DFT results

Within BEEF-vdW, the Pd4NiAl5(110) surface (space group P4/mmm) (4.2 Å thick layer) is found to have a density of states within about 0.2 eV of the Fermi level of 0.540 states/eV per atom. The (100) surface of Ca4Zn3In (space group I4/mmm) (13.0 Å film) was studied in r2SCAN+D3(BJ)-ATM, where its density of states within about 0.2 eV of the Fermi level equals 0.642 states/eV per atom.